Simulation summary

formula & case & theory & remark & mean H-P ICOHP (added H bonded to 1 P) [eV] & mean H-P bond order ICOBI (added H bonded to 1 P) \\
\hline
InP(110) (initially clean) + 6.1 HBr(ads) per nm² & 1.47 nm² surface cell & r2SCAN+rVV10 & a rebuilt layer, which a real surface needn't reach; from a provisional projection & -6.55 & 0.94 \\